DFT results

1. Zr2Mn5B4 (Fmmm): r2SCAN meta-GGA principal component of the electric field gradient at the zirconium site -2.84 ×10²¹ V/m², electric field gradient asymmetry η at the zirconium nucleus 0.51, Zr NQCC (absolute value) 12.1 MHz, frequency of the uppermost Zr NQR line 3.47 MHz, principal component of the electric field gradient at the boron site 1.33 ×10²¹ V/m², electric field gradient asymmetry η at the boron nucleus 0.90
2. tantalum vanadium selenide Ta2VSe4 (C2/m, No. 12): HSE06 hybrid DFT calculated energy gap 0.00 eV
3. calcium indium sulfide Ca2In2S5 (P-3m1, No. 164): r2SCAN+rVV10 conduction-band effective mass 0.25 m_0
4. (O2)Zn2F5 (Cmmm): r2SCAN meta-GGA imaginary part of the interband dielectric function at 0.5 eV 3.4, imaginary part of the interband dielectric function at 0.75 eV 3.6, imaginary part of the interband dielectric function at 1 eV 1.4, imaginary part of the interband dielectric function at 1.25 eV 1.8, imaginary part of the interband dielectric function at 1.5 eV 3.2, imaginary part of the interband dielectric function at 2 eV 1.1
5. iron tantalum telluride FeTaTe3 (P2_1/m, No. 11): HSE06 hybrid DFT conduction-band effective mass 0.29 m_0
6. cesium silver fluoride CsAgF3 (I4/mmm, No. 139): r2SCAN meta-GGA enthalpy of formation -2.08 eV/atom
7. Ba12FeSi3S20 (Pm, No. 6): r2SCAN+rVV10 elastic tensor component C46 -0.3 GPa
8. In5I5Br (C2/m, No. 12): r2SCAN+rVV10 enthalpy of formation -0.50 eV/atom
9. gold antimonide Au8Sb (I4/mmm, No. 139): r2SCAN meta-GGA volume-normalised absorption cross-section of a small spherical particle in water over 400–700 nm 22 μm²/μm³, volume-normalised absorption cross-section of a small spherical particle in water over 700–1350 nm 2.5 μm²/μm³
10. Zr3PSe3 (P2_1/m, No. 11): r2SCAN meta-GGA electron occupation of the 4d subshell per zirconium atom 3.0, electron occupation of the 3p subshell per phosphorus atom 3.7, occupied P 3p band center relative to the Fermi level -4.52 eV, electron occupation of the 4p subshell per selenium atom 4.5, occupied Se 4p band center relative to the Fermi level -3.74 eV
11. FeIr2 intermetallic (C2/m, No. 12): r2SCAN meta-GGA modulus of rigidity (G) 133 GPa, elastic modulus (E) 343 GPa, negative ratio of transverse to axial strain 0.29, volumetric mass density 17.9 g/cm3, incompressibility K 279 GPa, universal anisotropy 0.12
12. uranium palladium arsenide UPdAs2 (P4/nmm, No. 129): r2SCAN meta-GGA ρλ along the worst axis 123 ×10⁻¹⁶ Ω m², current spin polarisation P -64 %
13. cesium potassium manganese chloride CsKMnCl4 (P2_1/m, No. 11): r2SCAN+U+rVV10 average manganese spin moment with its induced spin polarisation included 5 Bohr magnetons
14. Rb2SeBr2Cl4 (I4/mmm, No. 139): r2SCAN+rVV10 average volume per atom 28.8 Å^3/atom
15. AcHg2Al2 intermetallic (P4/nmm, No. 129): r2SCAN meta-GGA imaginary part of the interband dielectric function at 0.5 eV 50, imaginary part of the interband dielectric function at 0.75 eV 38, imaginary part of the interband dielectric function at 1 eV 24, imaginary part of the interband dielectric function at 1.25 eV 23, imaginary part of the interband dielectric function at 1.5 eV 23, imaginary part of the interband dielectric function at 2 eV 26
16. NbCo2Zn intermetallic (P4/mmm, No. 123): r2SCAN meta-GGA wavelength of the reflectance dip 420 nm, minimum reflectance of the dip 50 %